[GGA-PBEsol] tetragonal BaNb₄O₆ in No. 123, Pb_Nb defect (5-fold site), 12.5% Pb doping: DOS near E_F (about ±0.4 eV) = 0.235 states/eV per atom
[GGA-PBEsol] tetragonal PdAu₁₂Ag₃ in No. 123, Vac_Au⁰ defect (site 4 of 5), 32 atoms per supercell: DOS near E_F (about ±0.4 eV) = 0.312 states/eV per atom
[r2SCAN meta-GGA] tetragonal Sc₃Ni₂Ga in No. 123, Mn_Ni defect, site fraction 1/8: DOS near E_F (about ±0.4 eV) = 0.603 states/eV per atom
[HSE06 hybrid DFT] L12 TaRh₃ in No. 221, Y_Ta defect, site fraction 1/8: DOS near E_F (about ±0.4 eV) = 0.403 states/eV per atom
[GGA-PBEsol] AgBF5 in P4/n: DOS near E_F (about ±0.4 eV) = 0.180 states/eV per atom
[LAK] V₂AlC MAX phase, Ge_C defect, site fraction 1/8: DOS near E_F (about ±0.4 eV) = 0.588 states/eV per atom
[HSE06 hybrid DFT] hexagonal Hf₄AuGeN₂ in No. 187: DOS near E_F (about ±0.4 eV) = 0.313 states/eV per atom
[r2SCAN meta-GGA] hexagonal Ti₄AlSnC₂ in No. 187, Ti_Sn⁰ defect, 32 atoms per supercell: DOS near E_F (about ±0.4 eV) = 0.511 states/eV per atom
[GGA-PBEsol] hexagonal Ti₆CuAlGa in No. 174: DOS near E_F (about ±0.4 eV) = 1.129 states/eV per atom, polycrystalline shear modulus in the Voigt-Reuss-Hill approximation = 64.11 GPa, isotropic Young's modulus in the Voigt–Reuss–Hill (VRH) scheme = 165.3 GPa, maximum phonon frequency at Γ (simulation cell) = 371.0 1/cm, Ti₆CuGa₂–Ti₆CuAl₂ mixing energy (P6̄2m endmembers as reference) = 0.042 meV atom⁻¹, Poisson's ratio (Hill) = 0.289
[DFT-LDA] monoclinic Ag₄In₁₉Pb in No. 8: DOS near E_F (about ±0.4 eV) = 0.433 states/eV per atom
[SOGGA11] CaAg2In2 in Fmmm: DOS near E_F (about ±0.4 eV) = 0.439 states/eV per atom
[r²SCAN+SOC] orthorhombic ordered Hf₀.₂₅Zr₀.₇₅ in No. 25, Zr_Hf⁰ defect, 32 atoms per supercell: DOS near E_F (about ±0.4 eV) = 0.980 states/eV per atom
[r²SCAN+rVV10] Fe3Co7Pd2 in Pmmm, neutral Pd-on-Fe antisite (next to 8 Co and 4 Fe), 36-atom cell: DOS near E_F (about ±0.4 eV) = 0.725 states/eV per atom, spin polarization near E_F = -64.17 %, total magnetic moment per cell = 64.26 μB, largest local spin magnetic moment μ_spin = 3.143 μB
[r²SCAN+rVV10] tetragonal LaIrSiN in No. 129: DOS near E_F (about ±0.4 eV) = 0.309 states/eV per atom
[SG4] orthorhombic V₃FeN in No. 63: DOS near E_F (about ±0.4 eV) = 0.953 states/eV per atom
[HSE06 hybrid DFT] monoclinic Mg₂ScZn₉ in No. 12, Vac_Mg⁰ defect, 36 atoms per supercell: DOS near E_F (about ±0.4 eV) = 0.286 states/eV per atom
[vdW-DF2] tetragonal ScPt₂Si₂ in No. 129, Sb_Si defect (4-fold site), site fraction 1/16: DOS near E_F (about ±0.4 eV) = 0.451 states/eV per atom
[r2SCAN meta-GGA] Ba2AuZn3 in Fmmm, Cu substituting for Au, 1 in 4: DOS near E_F (about ±0.4 eV) = 0.710 states/eV per atom
[r2SCAN meta-GGA] orthorhombic VO₂ in No. 63: DOS near E_F (about ±0.4 eV) = 0.382 states/eV per atom, spin polarization near E_F = 99.89 %, largest local spin magnetic moment μ_spin = 1.518 μB
[GGA-PBEsol] trigonal IrSn in No. 164, Ru_Ir defect, site fraction 1/18: DOS near E_F (about ±0.4 eV) = 0.469 states/eV per atom
[r2SCAN meta-GGA] monoclinic Zr₃Pd₄Ge₂Si₂ in No. 12, Ga_Si defect, site fraction 1/6: DOS near E_F (about ±0.4 eV) = 0.355 states/eV per atom
[r²SCAN+SOC] tetragonal Zr₂AuGe₂ in No. 127, Sc_Zr defect, site fraction 1/12: DOS near E_F (about ±0.4 eV) = 0.375 states/eV per atom
[GGA-PBEsol] orthorhombic CaZn in No. 63, Caᵢ⁰ defect, 24 atoms per supercell: DOS near E_F (about ±0.4 eV) = 0.740 states/eV per atom
[GGA-PBEsol] tetragonal MnFe₃Co₃Pt in No. 99 (remark: not the ground state): DOS near E_F (about ±0.4 eV) = 1.299 states/eV per atom, spin polarization near E_F = -1.98 %, largest local spin magnetic moment μ_spin = 2.920 μB
[r2SCAN meta-GGA] tetragonal Fe₂AlGe in No. 123: DOS near E_F (about ±0.4 eV) = 0.759 states/eV per atom, spin polarization near E_F = -27.76 %, largest local spin magnetic moment μ_spin = 0.162 μB
[optB88-vdW] orthorhombic Ca₂LaRh in No. 63, Ru_Rh defect, site fraction 1/6: DOS near E_F (about ±0.4 eV) = 0.757 states/eV per atom
[r2SCAN meta-GGA] BaCaTa2O6 in P4/mmm: DOS near E_F (about ±0.4 eV) = 0.245 states/eV per atom
[mBEEF] trigonal Zr₃NiCu₂Al₃ in No. 157, Fe_Cu defect, site fraction 1/6: DOS near E_F (about ±0.4 eV) = 0.597 states/eV per atom
[HSE06 hybrid DFT] rhombohedral Y₈Pt₃PSe₄ in No. 166, Ptᵢ⁰ defect, 32 atoms per supercell: DOS near E_F (about ±0.4 eV) = 0.475 states/eV per atom
[r2SCAN meta-GGA] orthorhombic ordered Hf₁.₅Ti₁.₅In in No. 25: DOS near E_F (about ±0.4 eV) = 0.872 states/eV per atom
[WC] Fe4GaAl3 in Pmmm: DOS near E_F (about ±0.4 eV) = 1.083 states/eV per atom, spin polarization near E_F = -62.62 %, largest local spin magnetic moment μ_spin = 1.077 μB
[r2SCAN meta-GGA] monoclinic Ta₅Nb₂MoC₈ in No. 12: DOS near E_F (about ±0.4 eV) = 0.321 states/eV per atom